DFT results

compound & system & functional & remark & defect-induced initial-state Al 2p CLS of a single atom at 3.6 Å from the centre of the defect [eV] & defect-induced initial-state Al 2p CLS of a single atom at 3.7 Å from the centre of the defect [eV] & defect-induced initial-state In 3d CLS of a single atom at 4.4 Å from the centre of the defect [eV] & defect-induced initial-state Ga 2p CLS of a single atom at 4.5 Å from the centre of the defect [eV] & defect-induced initial-state O 1s CLS of a single atom at 4.6 Å from the centre of the defect [eV] & defect-induced initial-state In 3d CLS of a single atom at 4.7 Å from the centre of the defect [eV] \\
\hline
Al2O3 on In0.5Ga0.5As(110) & Ga dangling bond (backed by three As) with added F (charge 0; 0.6 Å into the In0.5Ga0.5As from the interface; nearest its centre are F at 1.0 Å, Ga at 1.0 Å and As at 2.5 Å) in a stack & PBEsol on HSE06 geometries & atoms' shifts narrowly missed their lab check; one small model of the interface; the alloy is an ordered stand-in & 0.07 & -0.16 & -0.04 & 0.08 & -0.28 & 0.07 \\